First-principles data

At the r2SCAN+SOC level, a Sb-for-Au substitution (Sb(Au)) in Nb3Au2 in I4/mmm (substitution level 1/10) shows a substitution energy of 0.61 eV.